First-principles data

tetragonal HfO$_{2}$, -2% biaxial strain in the (110) plane by RPBE -> calculated band gap 4.71 eV; vs experiment: unstrained HfO2 (phase not stated): band gap = 5.68 eV
GaAlP2 (P-4m2), +1% biaxial strain in the (001) plane by PBE -> lattice constant a 3.935 Å, lattice constant c 10.89 Å, density 3.124 g/cm³, mean distance to the nearest neighbour 2.391 Å, shortest distance from Ga to its first shell of neighbours 2.393 Å, longest distance from Ga to its first shell of neighbours 2.397 Å
WHf3O8 (C2/m) by r2SCAN -> volume 12.2 Å³/atom
TaNbO$_{5}$ (Pm), -2.25% uniaxial strain along [100] by PBE -> calculated band gap 1.76 eV
AuScO2 (P63/mmc), +3% biaxial strain in the (0001) plane by GW (G0W0 from PBE) (remark: doubtful: the step to a band edge, which was taken from another method's bands, may not hold here) -> calculated smallest direct gap 3.443 eV
H2O (P42nm), +3.6% uniaxial strain along [001], other dimensions held by LDA -> calculated smallest direct gap 5.664 eV; vs experiment: unstrained H2O (ice, P63/mmc): optical gap = 7.4 eV (ultraviolet absorption edge)
W$_{2}$MoO$_{9}$ (Cmmm), -1.6% biaxial strain in the (001) plane by PBEsol (remark: doubtful: the gap is so narrow that the bands may be inverted) -> hole mass (harmonic mean over directions) 1.857 m_e
HfWC$_{2}$ (R$\bar{3}$m), +2.4% biaxial strain in the (11-20) plane by SCAN -> density of states within about 0.2 eV of the Fermi level 0.268 states/eV per atom, mean Fermi velocity 6.245 10⁵ m/s
orthorhombic ZnSiN$_{2}$ (Pna2$_{1}$), +0.5% biaxial strain in the (001) plane by PBEsol+D3 -> mean electron mass 0.32 m_e
In$_{6}$P$_{5}$As (C222) by GFN1-xTB (tight binding) -> elastic Debye temperature 248.8 K
W$_{2}$Mo$_{2}$SSe$_{7}$ (Cm), +0.75% biaxial strain in the (100) plane by CHGNet 0.3.0+D3(BJ) (machine-learned potential) -> volume 19.7 Å³/atom
CSi$_{7}$ (I$\bar{4}$2m) by r2SCAN -> elastic constant C33 202.0 GPa, elastic constant C44 102.6 GPa, Poisson's ratio (Hill average) 0.208, Vickers hardness (empirical estimate) 12.85 GPa, longitudinal speed of sound in a polycrystal 9.554 km/s, transverse speed of sound in a polycrystal 5.802 km/s